formula & space group & case & functional & minimum H-Rh distance [angstrom] \\
\hline
Rh & Fm3̄m, no. 225 & Ti_Rh-H_i pair, cell with 108 lattice sites, defect–defect distance 3.31 Å, 3 bridging host atoms, H 6-fold coordinated to Rh & r2SCAN meta-GGA & 1.94 \\